Simulation summary

Calculations on the reaction Al(C2H5)2(EtCp)* → Al(C2H5)(EtCp)* + C2H5* on Al/Ir-terminated IrAl(110) with optB88-vdW//rev-vdW-DF2 (remark: this method puts whole depositions too far uphill) yield a ΔrE for separately adsorbed species of -0.23 eV.